Computed values

Within r2SCAN, the point defect Ag_Ni in tetragonal HfNi₂Si₂ in I4/mmm, tetragonal (1-in-10 replacement) is found to have a lattice parameter a of 3.744 Å, a c lattice constant of 9.752 Å, a mean distance between the dopant and its 4 nearest neighbours of 2.400 Å and a relative change in volume per atom of 2.429 %.
tetragonal MgSc₂Ni in P4/mmm, tetragonal was studied in r2SCAN, where its lattice parameter a equals 3.226 Å and its c lattice constant equals 7.483 Å.
Within r2SCAN, monoclinic RhPt₂In₄ in C2/m, monoclinic is found to have a lattice parameter a of 7.197 Å, a unit-cell parameter b of 4.162 Å, a c lattice constant of 10.01 Å, a calculated density of 10.86 g/cm³, a mean distance to the closest neighbouring atom of 2.709 Å and an In–neighbour distance averaged over the 6 closest atoms of 2.802 Å.
orthorhombic Zn₂HfO₄ in Imma, orthorhombic was studied in r2SCAN, where its lattice parameter a equals 5.986 Å, its unit-cell parameter b equals 6.266 Å and its c lattice constant equals 8.745 Å.
trigonal Mn₂SnF₆ in P3̄1m, trigonal was studied in HSE06, where its lattice parameter a equals 5.590 Å, its c lattice constant equals 5.089 Å, its calculated density equals 4.130 g/cm³, its mean distance to the closest neighbouring atom equals 2.161 Å and its closest atom–atom distance equals 2.126 Å.
The point defect Pt_Sn in stannite-type Cu₂ZnSnSe₄ (1-in-4 replacement) was studied in r2SCAN, where its lattice parameter a equals 5.696 Å, its c lattice constant equals 11.18 Å, its mean distance between the dopant and its 4 nearest neighbours equals 2.443 Å and its relative change in volume per atom equals -1.896 %.
Within r2SCAN, tetragonal ordered Mg₀.₃₇₅Cd₀.₃₇₅Zn₀.₂₅S in P4̄, tetragonal is found to have a lattice parameter a of 5.671 Å and a c lattice constant of 11.35 Å.
Within r2SCAN, monoclinic ordered CdS₀.₂Se₀.₄Te₀.₄ in Cm, monoclinic is found to have a lattice parameter a of 14.65 Å, a unit-cell parameter b of 4.430 Å and a c lattice constant of 10.83 Å.
Within r2SCAN, NbIr3 in Pm-3m is found to have a lattice parameter a of 3.899 Å, a calculated density of 18.75 g/cm³, a mean distance to the closest neighbouring atom of 2.757 Å and an Ir–neighbour distance averaged over the 12 closest atoms of 2.757 Å. Measurements on it find a = 3.89 Å (L1_2) and a density of 18.8 g/cm³ (L12).
Within r2SCAN, Y4ScAs5 in I4/m is found to have a lattice parameter a of 9.102 Å and a c lattice constant of 5.771 Å.
Within r2SCAN, orthorhombic Ta₁₃W₃ in Amm2, orthorhombic is found to have a lattice parameter a of 6.536 Å, a unit-cell parameter b of 9.259 Å and a c lattice constant of 9.299 Å.
The point defect Cd_Ti in layered perovskite Sr₂TiO₄ (1-in-5 replacement) was studied in r2SCAN, where its lattice parameter a equals 3.933 Å, its c lattice constant equals 12.62 Å, its mean distance between the dopant and its 6 nearest neighbours equals 2.107 Å and its relative change in volume per atom equals 2.584 %.